First-principles data

At the optB86b-vdW on r2SCAN geometries level, ruthenium substituting for aluminum in RhAl (Pm-3m, No. 221) (remark: not checked against measurements) shows a solution energy of Ru relative to bulk Ru and bulk Al of 3.65 eV. According to optB86b-vdW on r2SCAN geometries, Co on Ru's site in Ru2Al3 (I4/mmm) (remark: not checked against measurements) has a solution energy of Co relative to bulk Co and bulk Ru of 0.45 eV. According to RPBE on r2SCAN geometries, palladium substituting for scandium in ScAl (Pm-3m, No. 221) (remark: not checked against measurements; may not be converged with the cell's size) has a solution energy of Pd relative to bulk Pd and bulk Sc of -0.57 eV. At the r²SCAN level, platinum substituting for aluminum in AuAl2 (Fm-3m, No. 225) (remark: not checked against measurements) shows a solution energy of Pt relative to bulk Pt and bulk Al of 0.65 eV. At the PBEsol on r2SCAN geometries level, Nb on Ta's site in TaC (Fm-3m) (rich limits set by the pure elements or spontaneous vacancies, ignoring other compounds) (remark: not checked against measurements) shows a defect formation energy of dissolved Nb, Ta-rich chemical potentials, bulk Nb reference of -0.87 eV and a defect formation energy of dissolved Nb, C-rich chemical potentials, bulk Nb reference of -1.30 eV. According to r²SCAN, iodine trapped by the iridium vacancy in IrSi (Pnma, No. 62) (I coordination: 6 Si + 4 Ir, incl. E_f of the Ir vacancy, μ_I from I2(g), μ_Ir from elemental Ir) (remark: not checked against measurements) has a solution energy without ZPE correction of 5.64 eV and a dissolution energy including zero-point vibrational energy of 5.66 eV. At the r2SCAN+rVV10 on rescaled r2SCAN geometries level, chlorine trapped by the aluminum vacancy in Ti2AlN (P63/mmc, No. 194) (Cl coordinated by 3 Ti, vacancy formation energy included, Cl referenced to Cl2 gas and removed Al to elemental Al) (remark: not checked against measurements) shows a solution energy without ZPE correction of 1.39 eV and a dissolution energy with r2SCAN zero-point correction of 1.42 eV. According to RPBE on r2SCAN geometries, interstitially incorporated Ga in amorphous Ir45Ta55 (atom relaxed after insertion at the largest voids, unweighted mean over sites) (remark: not checked against measurements; a learned potential made the glass) has a solution energy referenced to bulk Ga of -0.12 eV and a saddle-point solution energy of the lowest-barrier hop vs. bulk Ga of 1.24 eV. At the PBE0-D3(BJ) on r2SCAN+rVV10 geometries level, one Kr atom in MgAl2O4 with an amorphous structure (min.-energy site, 1 cell, d(center–nearest atom) = 2.31 Å in pristine glass, min. contact d(Kr···Mg) = 2.60 Å) (remark: not checked against measurements; a learned potential made the glass; bonds of the glass change) shows a dissolution energy (referenced to the free gas, negative if favorable) of 1.11 eV. According to RPBE on r2SCAN geometries, chromium substituting for tantalum in Ta2C (P-3m1, No. 164) (remark: not checked against measurements) has a solution energy of Cr relative to bulk Cr and bulk Ta of 1.44 eV. According to r²SCAN, Au on C's site in W2C (P-31m) (the lowest of the inequivalent sites) (remark: not checked against measurements) has a solution energy of Au relative to bulk Au and diamond of 6.00 eV. According to r²SCAN, chromium substituting for zirconium in ZrN (Fm-3m, No. 225) (element-rich limits at μi = μi(pure element) or where a vacancy formation energy reaches zero, other compounds neglected) (remark: not checked against measurements) has a defect formation energy of dissolved Cr, Zr-rich chemical potentials, bulk Cr reference of 2.60 eV and a defect formation energy of dissolved Cr, N-rich chemical potentials, bulk Cr reference of 0.38 eV.